Simulation summary

1. missing O atom near the interface of amorphous HfO<sub>2</sub> with amorphous InGa<sub>3</sub>Zn<sub>2</sub>O<sub>8</sub>, layer: amorphous HfO<sub>2</sub>, distance from interface 2: 0.1 Å, bonded atoms: 2 Hf + 1 In + 1 Zn: HSE06 (remark: one site in one model; a metastable level; not converged with the cell's size; this method missed its lab check; includes rebonding) vertical level above valence band of amorphous InGa3Zn2O8 (charge 0 to +1) 1.38 eV, relaxation energy after the vertical transition (charge 0 to +1) 1.20 eV, mass-weighted displacement ΔQ between the charge states (+1/0) 7.8 amu^½ Å
2. missing O atom near the interface of amorphous Al<sub>2</sub>O<sub>3</sub> with amorphous InGa<sub>3</sub>Zn<sub>2</sub>O<sub>8</sub>, layer: amorphous InGa<sub>3</sub>Zn<sub>2</sub>O<sub>8</sub>, distance from interface 1: 4.9 Å, bonded atoms: 1 Ga + 1 In + 1 Zn: HSE06 (remark: one site in one model; a metastable level; the glass itself may hold the carrier; this method missed its lab check; includes rebonding) vertical level above valence band of amorphous InGa3Zn2O8 (charge +1 to 0) 3.37 eV, relaxation energy after the vertical transition (charge +1 to 0) 0.66 eV, vertical level above valence band of amorphous InGa3Zn2O8 (charge 0 to +1) 1.45 eV, relaxation energy after the vertical transition (charge 0 to +1) 1.26 eV, mass-weighted displacement ΔQ between the charge states (+1/0) 6.3 amu^½ Å